Task: estimate the LAK on r2SCAN geometries result for an O atom (bonded to 2 In and 2 Zn; 3.33 Å from the defect) at an O vacancy holding one H (charge -1; as H on metal; the missing O was bonded to 2 In and 2 Ga; nearest metals Ga at 2.1 Å, In at 2.4 Å, Ga at 2.4 Å, In at 2.8 Å and In at 3.2 Å) in amorphous InGaZnO4 (cooled at 270 K/ps) (remark: such values missed their lab check; a learned potential made the glass; it may ionize in a larger cell; metals trap two of the electrons, and in HSE06 such forms are almost never as stable as charge +1; includes a lasting rearrangement of the glass).
Answer: quadrupole coupling C_Q of ¹⁷O -3.07 MHz